Compound & Symmetry & Theory & net magnetic moment μ [μB per atom] \\
\hline
Cs2RbI3 & Cmcm & HSEsol & 0.00 \\
CsGeH$_{3}$ & #11 & DFT-r2SCAN & 0.00 \\
BaMn7O12 & Pm & DFT-r2SCAN & 0.05 \\
SrAlGeH & #156 & r2SCANh & 0.00 \\
Li$_{3}$NbO$_{4}$ & #62 & DFT-HSE06 & 0.00 \\
EuBeP & #187 & DFT-r2SCAN & 2.53 \\
Ca(OH)2·H2O & Pm & r2SCAN+rVV10 & 0.00 \\
NaGaV$_{2}$Cl$_{6}$ & #149 & r2SCAN+U & 0.00 \\
Yb$_{2}$O$_{3}$ & #164 & r2SCAN+D4 & 0.00 \\
ordered W$_{0.75}$Mo$_{0.25}$SI & #160 & DFT-r2SCAN & 0.00 \\
OsSn4As4 & P1 & DFT-r2SCAN & 0.00 \\
Li$_{3}$La$_{3}$TlIn$_{2}$ & #189 & DFT-r2SCAN & 0.00 \\